Within harmonic transition-state theory on RPBE//rev-vdW-DF2, the reaction Mo(CH2CHCH2)Cp(CO)2* + O* → Mo(cyclo[CCHCHCHCH])(CH2CHCH2)(CO)2* + OH* on Mo(321) precovered with 10.8 O per nm² (in-plane cell area 1.67 nm²) (remark: an adsorbed state may be short-lived; it may split as it lands; may be too fast, as any rise to the separated fragments isn't counted) is found to have a log10 of the forward rate constant in s⁻¹ (200 °C, per site at unit coverages) of -12.6, a log10 of the forward rate constant in s⁻¹ (300 °C, per site at unit coverages) of -8.2 and a log10 of the forward rate constant in s⁻¹ (400 °C, per site at unit coverages) of -5.2. the reaction Rh(acac)(CO)2* → Rh(acac)(CO)* + CO* on Rh(211) precovered with 7.3 CO per nm² (1.78 nm² cell, acac: acetylacetonate) was studied in harmonic transition-state theory on rev-vdW-DF2 (remark: this method missed its lab check on clean surfaces' barriers; may be too fast, as any rise to the separated fragments isn't counted), where its log10 of the forward rate constant in s⁻¹ (200 °C) equals 11.0, its log10 of the forward rate constant in s⁻¹ (300 °C) equals 11.4, its log10 of the forward rate constant in s⁻¹ (400 °C) equals 11.6 and its log10 of the reaction probability per collision from the gas (300 °C, if the layer doesn't block it) equals 0.0. Within harmonic transition-state theory on RPBE//rev-vdW-DF2, N₂O(a) → NO(a) + N(a) on the Ir(111) surface with a preadsorbed oxygen density of 9.7 atoms/nm² (in-plane cell area 1.03 nm²) (remark: the layer rearranges into a higher form than its reference, and a lower one may exist; the search may have missed a lower arrangement of the layer; the reactant is unbound in this method, so this means little) is found to have a log10 of the forward rate constant in s⁻¹ (200 °C) of -8.2, a log10 of the forward rate constant in s⁻¹ (300 °C) of -4.9 and a log10 of the forward rate constant in s⁻¹ (400 °C) of -2.6. the reaction Ru(CH2CHCHCH2)(PhEt)* → Ru(PhEt)* + CH2CHCHCH2* on Ru(10-15) precovered with 1.2 PhEt per nm² (1.69 nm² cell, PhEt: ethylbenzene) was studied in harmonic transition-state theory on r2SCAN+rVV10//rev-vdW-DF2 (remark: the same calculation in rev-vdW-DF2 missed its lab check on clean surfaces' barriers; an adsorbate's ring lies on the surface, and has nearly left its metal; the barrier may be too high, as the path starts above the reactants' lowest state; the saddle has no imaginary mode on a rigid slab; may be too fast, as any rise to the separated fragments isn't counted), where its log10 of the forward rate constant in s⁻¹ (200 °C) equals 4.8, its log10 of the forward rate constant in s⁻¹ (300 °C) equals 6.3 and its log10 of the forward rate constant in s⁻¹ (400 °C) equals 7.3.